DFT results

[DFT (PBE)] trigonal Pb1 Se1 Sn2 Te2 (P3m1): mean atomic volume = 31.8 Å3/atom
[PBE+D3(BJ)] Pt2Se3Te (P-3m1), -1% biaxial strain in the (0001) plane: electronic density of states near the Fermi level (within about 0.4 eV) = 0.330 states/eV per atom, strain energy per atom = 2.339 meV/atom, mean in-plane stress σ∥ (positive = tensile) = -1.807 GPa